Simulation summary

1. C16H10O10Zn2 [P-1]: r2SCAN+rVV10 per-atom electron population of the occupied O(2p) states 4.8, occupied O 2p band centre relative to the VBM -4.00 eV
2. NbRuRhGa [I-4m2], 99Ru Mössbauer spectrum: r²SCAN δ(Ru) relative to metallic Ru -0.31 mm/s, quadrupole coupling eQV_zz at the Ru site 0.21 mm/s, Ru-site V$_{zz}$ 2.70 ×10²¹ V/m², (V$_{xx}$ − V$_{yy}$)/V$_{zz}$ at the Ru site 0.00
3. La1 Ru1 Zn11 [C2/m]: r²SCAN interband imaginary permittivity ε″ at 3 eV 16, interband imaginary permittivity ε″ at 5 eV 7.5
4. YPd3Sn2 [P63/mmc]: r²SCAN per-atom electron population of the occupied Y(4d) states 2.0, normalized first moment of the occupied Y 4d projected density of states about E$_F$ -2.64 eV, per-atom electron population of the occupied Pd(4d) states 9.3, normalized first moment of the occupied Pd 4d projected density of states about E$_F$ -3.45 eV, per-atom electron population of the occupied Sn(5s) states 1.4, normalized first moment of the occupied Sn 5s projected density of states about E$_F$ -7.98 eV
5. Ag3 Ba2 Zn2 [C2/m]: r²SCAN magnitude of the Zn quadrupole coupling constant 12.8 MHz, highest Zn NQR frequency 3.75 MHz
6. Sr2CaLaSe4 [P2/m]: r2SCAN+rVV10 B$_0$ 55 GPa
7. K2MgNpO6 [Fm-3m]: r²SCAN O-projected spin moment magnitude from a calculation with spin-orbit coupling 0.08 Bohr magnetons, net spin moment with SOC 0.54 μB per formula unit
8. ordered AgIn$_{1.5}$Ga$_{4.5}$ [Immm]: r²SCAN per-atom electron population of the occupied Ga(4s) states 1.2, normalized first moment of the occupied Ga 4s projected density of states about E$_F$ -5.94 eV, per-atom electron population of the occupied Ga(4p) states 2.0, normalized first moment of the occupied Ga 4p projected density of states about E$_F$ -3.83 eV
9. Fe3 Pt4 V2 [C2/m]: r²SCAN ΔH$_f$ -0.45 eV/atom
10. Tl3BiSc2Te6 [C2/m]: r2SCAN+rVV10 shifted to the HSE06 gap computed offset of the absorption onset above the band gap 1.05 eV, absorption threshold for vertical transitions at α = 10 μm⁻¹ 2.12 eV, direct contribution to the absorption coefficient at 589 nm 9.0 per μm, η$_{max}$ of an ideal 0.5 μm thick solar cell (direct transitions only) 7.3 %
11. La3ZnSi3 [Imm2]: r²SCAN ΔH$_f$ -0.76 eV/atom
12. La6Al2CO [Fm-3m]: r²SCAN C$_{11}$ 129 GPa, C$_{12}$ 32.6 GPa, C$_{44}$ 38.1 GPa